Computed values

compound & system & theory & remark & minimum O–Hf bond length [angstrom] & maximum bond distance r$_{max}$(O–Hf) [angstrom] \\
\hline
bare monoclinic HfO2(001) & surface O atom (bonded to 4 Hf; 2.7 Å below the adsorbate-free surface's top heavy atom) beside reacted XeF2 (split into Xe (on Hf) and 2 × F (on Hf)), coverage 0.95 per nm² & r2SCAN+rVV10 & the surface is metastable, as it has a lower form; other products may be lower & 2.07 & 2.42 \\